DFT results

Calculations on a 6-atom Re cluster on bare MgO(100) (lowest heaped or upright form) with r²SCAN+rVV10 yield a shortest Re-Re bond length in the cluster of 2.39 Å, a shortest distance to a surface O atom of 2.02 Å, a total Bader charge of the cluster of -0.33 e, a ms of the cluster (Hirshfeld, net) of 1.8 Bohr magnetons and a cluster adhesion energy referenced to the unrelaxed gas-phase cluster in its supported shape (positive means bound) of 4.97 eV.
With r²SCAN+rVV10, we obtain for an adsorbed Re3 cluster on otherwise adsorbate-free wurtzite ZnO(10-10) (most favorable stacked or standing-up configuration) a shortest Re-Re bond length in the cluster of 2.26 Å, a shortest distance to a surface O atom of 1.96 Å, a total Bader charge of the cluster of 0.72 e, a ms of the cluster (Hirshfeld, net) of 0.9 Bohr magnetons and a cluster adhesion energy referenced to the unrelaxed gas-phase cluster in its supported shape (positive means bound) of 5.94 eV.
With r²SCAN+rVV10, we obtain for Re5 cluster adsorbed on monolayer WS₂ (lowest-energy 2D structure, lying flat) a shortest Re-Re bond length in the cluster of 2.23 Å, a shortest distance to a surface S atom of 2.29 Å, a total Bader charge of the cluster of 1.03 e, a ms of the cluster (Hirshfeld, net) of 1.1 Bohr magnetons and a cluster adhesion energy referenced to the unrelaxed gas-phase cluster in its supported shape (positive means bound) of 4.46 eV.